PET-OMat-S (machine-learned potential) run on AuNiCa (space group Imma) finished: E_form = -0.46 eV/atom
mBEEF run on SnS (tin monosulfide) (space group P3m1), +1.5% (0001) biaxial strain finished: calculated bandgap energy = 0.52 eV [experiment: unstrained SnS (Pnma): band gap 1.08 eV (300 K, optical absorption)]